Simulation summary

Calculations on a (1 0 -2)-oriented surface of monoclinic AlSI (space group P21/m, #11) with r²SCAN yield a surface energy of 0.03 J/m².

Calculations on the (10-13) surface of La2GdO3 (space group P-3m1) with r²SCAN yield a surface energy of 1.01 J/m².

With r²SCAN, we obtain for a (0 0 1)-oriented surface of triclinic KSb2Se4 (space group P-1, #2) a surface energy of 0.17 J/m².

With r²SCAN, we obtain for a (10-10)-oriented surface of trigonal Pd3Au2Bi (space group P-3m1, #164) (remark: perhaps lowered by a distortion) a surface energy of 1.05 J/m².